DFT results

Within DFT (LDA), gadolinium-doped HfO₂ in the polar Pca2_1 phase, Gd on 6.25% of cation sites with compensating V_O on 1.56% of O sites (Hf₃₀Gd₂O₆₃ SQS (one configuration), (111) film, in-plane strain -2% biaxial, single domain, long axis labelled 1, polarization axis labelled 3 with its sense taken from the fluorite parent) (remark: not checked against measurements) is found to have a stiffness tensor element c11 of 439 GPa, a stiffness tensor element c22 of 409 GPa, a stiffness tensor element c33 of 391 GPa, a stiffness tensor element c23 of 145 GPa, a stiffness tensor element c13 of 157 GPa and a stiffness tensor element c12 of 193 GPa.
The etch step (*Ge)2GeF2 + HF(g) → (*Ge)GeF3 + *GeH (HF breaking the Ge-Ge back bond; once the site has reacted with 1 HF) on Ge(111), with one H on each top Ge atom (1.25 nm² cell) was studied in HSE06-D3(BJ)//r²SCAN+rVV10 with a ωB97M-V cluster correction (remark: not checked against measurements), where its E_ads of the reactant (negative if bound) equals -0.40 eV and its product energy relative to the separated reactants equals -0.09 eV.
Within r²SCAN+rVV10, Ca and Si co-doped wurtzite AlN (16.7% and 16.7% of cation sites, respectively) ((0001) film, +2% epitaxial strain, one Al₃₂Ca₈Si₈N₄₈ SQS supercell) is found to have a mean BEC of N perpendicular to c of -2.61 e and a Z*33(N), mean, with axis 3 along c of -2.71 e.
the reaction Ta(N(CH3)2)3(NH3)* → Ta(N(CH3)2)3(NH2)* + H* on N-terminated ε-TaN(10-11) was studied in optB88-vdW//rev-vdW-DF2 (remark: this method puts whole depositions too far uphill), where its reaction energy for separately adsorbed reactants and products equals -1.71 eV.
Within r²SCAN ΔSCF, Ti at the Al position in aluminum nitride (charge +1, atom: N with 3 Al at 1.91 to 1.93 Å and 1 Ti at 1.92 Å, 1.9 Å from the defect) (remark: such values missed their lab check) is found to have a N 1s core-level shift (CLS) referenced to the ideal bulk crystal of 0.74 eV, an initial-state N 1s binding-energy shift with respect to the pristine crystal of 1.06 eV and a screening contribution to the N 1s binding-energy shift with respect to the pristine crystal of -0.32 eV.
the reaction NbCl₅(PH₃)(g) → NbCl₄(PH₃)(g) + Cl(g) was studied in r²SCAN-D4//ωB97X-D3(BJ) (remark: not checked against measurements), where its bond cleavage energy at 0 K equals 3.12 eV.
Within rev-vdW-DF2, SiMe3Cl adsorbed on bare β-Mo2N(001) (coverage 0.69 per nm², reacted: split into SiC3H9 (on Mo) and Cl (on Mo), 1 Si-Cl bond opened) (remark: the same calculation in r2SCAN+rVV10 missed its lab check; the surface is metastable, as it has a lower form; other products may be lower) is found to have a reactive adsorption energy from the gas (negative if exothermic) of -1.95 eV.
the gas-phase dissociation GaMe(SiMe3)⁻ → GaMe + SiMe3⁻ was studied in ωB97M-V//ωB97X-D3(BJ) (remark: not checked against measurements), where its energy of dissociation at 0 K equals 1.40 eV.
Within r²SCAN+rVV10, an isolated slab with 5 metal-atom layers built from bulk P21/c Hf₀.₅Zr₀.₅O₂ in the (111) orientation (Hf/Zr alternating plane by plane, after adsorption of 1 H₂O per side per 49 Å² cell) (remark: not checked against measurements; sensitive to the arrangement of H) is found to have a magnitude of the vacuum-level step across the film of 0.03 eV and a ΔIP vs. bare film (bulk VBM reference, mean of both surfaces) of -0.19 eV.
Within RPBE on r²SCAN+rVV10 geometries, single Na atom on a pristine 2D GaSe sheet, one monolayer thick and freestanding (remark: the same calculation in r2SCAN+rVV10 missed its lab check; may not be converged) is found to have a maximum binding energy over all sites, relative to the free atom (positive = bound) of 0.50 eV and a transition-state energy for penetration relative to the free atom of 1.21 eV.
TiO₂ in the rutile structure ((101) film strained 25% of the way to the lattice of MoO2, space group P1, the ideal rutile cell's axes, single domain at 0 K and fixed strain) was studied in r²SCAN+rVV10 with PBEsol's Born charges and ε∞ (remark: this method missed its lab check; its symmetry isn't settled; undoped rutile TiO2 comes out much too soft), where its orientationally averaged static dielectric constant equals 336, its static relative permittivity along the film normal equals 346, its static εr (E ∥ a) equals 238, its static dielectric constant along b equals 277 and its static permittivity parallel to the c axis equals 493.
SiH⁻ formation through loss of neutral SiH₃ in DEA to gaseous SiH₃SiH was studied in ωB97M-V//ωB97X-D3(BJ) (remark: not checked against measurements), where its minimum energy thermochemically required for the reaction at 0 K equals 1.55 eV.
Within scalar-relativistic MP2, an isolated neutral Cs–Hg atom pair (lowest state found, classical two-body scattering using the repulsive portion of V(R), COM collision energy) (remark: not checked against measurements) is found to have a momentum-transfer cross section at 100 eV of 6.16 Å², a momentum-transfer cross section at 300 eV of 4.01 Å², a momentum-transfer cross section at 1000 eV of 2.35 Å² and a momentum-transfer cross section at 3000 eV of 1.31 Å².
Within RPBE, Si at the Al(111)/TiN(111) coincidence interface with Ti-terminated TiN (A = 0.90 nm² per solute, coincidence lattice of 13:12 surface meshes, azimuthal rotation 16.1°, TiN strained by -1.7% and -1.7%) (remark: the same calculation in r2SCAN missed its lab check; an idealized interface, with no sites tried inside the TiN; the fracture surfaces are metastable; the conductor would break within itself first) is found to have a solute-induced change in the work of separation per solute atom in the Rice-Wang model, solute on the TiN side after fracture (negative = embrittling) of -0.39 eV.
H on O's site in a stack of amorphous SiO2 between Mo(110) electrodes with 1.8 more O per nm² (9.2 Å from the electrode's outer plane at interface 1, in the amorphous SiO2, at a site bonded to 2 Si, 8.9×10¹³ per cm²) was studied in DFT-r2SCAN (remark: one site in one model), where its equilibrium defect charge state at the electrode's Fermi level equals 0.00 e, its Bader electrons gained by the electrode from the defect equals -0.03, its QTAIM atomic charge of H equals -0.70 e and its nearest-neighbor distance of the H atom, to Si equals 1.45 angstrom.
Within rev-vdW-DF2, the (011) surface of platinum silicide in Pnma (outer planes as cut: Si2/Pt2/Pt2/Si2 at depths of 0.0/0.9/1.2/2.1 Å, axes: 5.7 × 3.6 × 6.0 Å) (remark: not checked against measurements) is found to have a γ_surf of 1.33 J/m².
SiMe3(NHSiMe3) adsorbed on Si(111), with one H on each top Si atom (intact molecule, surface coverage 0.87 nm^-2) was studied in r²SCAN+rVV10, where its shortest nonbonded H···H distance between adsorbate and surface equals 2.42 angstrom.
Within CCSD(T)//ωB97X-D3(BJ), the gas-phase dissociative ionization e⁻ + WO(NMe2) → W(NMe2)⁺ + O + 2 e⁻ (remark: not checked against measurements) is found to have a minimum energy thermochemically required for the reaction at 0 K of 13.76 eV.
CH₃C(C)CHC(CH₂)CH₂(ads) → CH₃C(C)CC(CH₂)CH₂(ads) + H(ads) on the Ru(101̄5) surface was studied in harmonic transition-state theory on r²SCAN+rVV10//rev-vdW-DF2 (remark: the same calculation in rev-vdW-DF2 missed its lab check on barriers), where its log10 kf(200 °C) in s⁻¹ equals 7.1, its log10 kf(300 °C) in s⁻¹ equals 8.3, its log10 kf(400 °C) in s⁻¹ equals 9.1 and its lg(k_rev/s⁻¹) at 300 °C, site-normalised, unit coverages equals 6.9.
gaseous AgCl(C2H4)⁻ (doublet, anion of: chloro(ethylene)silver) was studied in ωB97X-D3(BJ), where its q_Hirshfeld(Ag) equals 0.11 e, its q_Hirshfeld(Cl) equals -0.58 e, its total Hirshfeld charge of the C2H4 fragment equals -0.53 e, its Hirshfeld spin population on the Ag atom equals 0.16, its Hirshfeld spin population on the Cl atom equals 0.01 and its Hirshfeld spin population on the ethylene ligand equals 0.83.
Within r²SCAN+rVV10, InCp adsorbed on bare Cu(111) (intact molecule, surface coverage 1.14 nm^-2) is found to have a deformation energy of the surface of 0.01 eV, an E(adsorbate in adsorbed geometry) − E(relaxed free adsorbate) of 0.09 eV, an interaction energy of the deformed adsorbate and surface of -1.65 eV and a change in nonlocal dispersion energy on adsorption of -0.44 eV.
Within ωB97M-V/SMD//B3LYP-D4, the aqueous cleavage of the Si-O bond of Si(OSiH3)F2-OSiH3 (a cluster model of SiO2) by HF with H3O⁺ (3 further explicit waters, etchant at 1 mol/L, its parts already together, associative path) (remark: this method missed its lab check) is found to have a ΔG(separated reactants → product complex) at 25 °C of 32.4 kJ mol⁻¹.
Within DFT-r2SCAN, an O atom (bonded to 1 In and 3 Zn at 1.97 to 2.12 Å) in reduced-density amorphous InGaZnO₄ (ρ = 4.75 g cm⁻³) (defect-free, melt-quenched sample 2) (remark: such values missed their lab check; a learned potential made the glass) is found to have an electric quadrupole coupling constant C_Q of the O-17 nucleus of -2.26 MHz and a ηQ of 0.68.
interstitial hydrogen close to the interface of m-HfO₂(001) with amorphous SiO₂ (0.6 Å into the monoclinic HfO2 from interface 2, bonded to 1 O at charge +2, bonded to 1 Hf + 1 Si at charge -1) was studied in DFT-r2SCAN (remark: one site in one model; one charge is only metastable; its depth differs with its charge; the same calculation in HSE06 missed its lab check), where its Et − EV (+2/+1, m-HfO₂) equals -0.99 eV.
oxygen vacancy (V_O) in amorphous gallium zinc oxide with Ga:Zn = 1:2 (S7 (156-atom structural model)) was studied in DFT-r2SCAN (remark: a learned potential made the glass; not checked against measurements; the RPA puts such levels lower in energy), where its +2/0 transition level depth below the conduction band edge, from the global-minimum site of each charge state equals -0.19 eV.
the (20-25) twin boundary in WC-type WC was studied in DFT-PBEsol (remark: not checked against measurements; a lower structure may exist; the work of separation may be too high; may not be converged), where its W_sep (work of separation) equals 6.98 J/m².
Within PBE0-D3(BJ)//ωB97X-D3(BJ), gaseous IrF(NH2)⁻ (triplet, anion of: amidofluoroiridium) (remark: the singlet is spin-contaminated, so the true gap may differ much) is found to have a relative electronic energy of the singlet (triplet = 0) of 0.16 eV.
Within r²SCAN+rVV10, the reaction O(surface) + F2(g) → 2 F(surface) + 1/2 O2(g) on bare anatase TiO₂(101) after fluorine-for-oxygen substitution (1.7 O nm⁻² replaced, F:O exchange ratio 2:1) (1.16 nm² supercell) (remark: not checked against measurements) is found to have a ΔEr averaged over coverage from 0 to this value of -4.70 eV.
gallium-doped Hf₀.₅Zr₀.₅O₂, antipolar orthorhombic phase (Pbca), 6.25% of cation sites doped, 1.56% of oxygen sites vacant as compensation (epitaxial constraint: polar phase (111), biaxial strain +3%, orientation of lowest energy for this phase, 1 SQS, Hf₁₅Zr₁₅Ga₂O₆₃) was studied in HSE06 on r²SCAN+rVV10 geometries (remark: not checked against measurements), where its energy difference ΔE w.r.t. the monoclinic (m) film equals 48.7 meV per formula unit.
Within DFT-r2SCAN, an In atom (bonded to 5 O; 3.54 Å from the defect) at interstitial H (charge -1; as a hydroxyl; nearest metals Zn at 2.6 Å, In at 2.7 Å, In at 2.8 Å, Zn at 2.9 Å and In at 3.1 Å) in amorphous In-Zn oxide (In:Zn = 2:1) (remark: such values missed their lab check, which had only other elements; a learned potential made the glass; it may ionize in a larger cell; metals trap two of the electrons, and in HSE06 such forms are almost never as stable as charge +1) is found to have a ¹¹⁵In NQCC (C_Q) of -97 MHz and a ηQ of 0.12.
Within optB88-vdW//rev-vdW-DF2, the surface reaction MoCl₄(ads) + SiH₃(ads) → MoCl₃(ads) + SiH₃Cl(ads) on Si-terminated tetragonal MoSi₂(112) (remark: the same calculation in rev-vdW-DF2 missed its lab check; further bonds break past the saddle) is found to have an activation barrier from reactants adsorbed at infinite separation of 0.77 eV.
CH₃C(C)C(C)CH₃* on mixed Ru/Si-terminated RuSi(110) (CsCl structure) was studied in RPBE//rev-vdW-DF2 (remark: the same calculation in rev-vdW-DF2 missed its lab check), where its ΔE_form (ref. CH₄(g) and H₂(g)) equals 8.30 eV.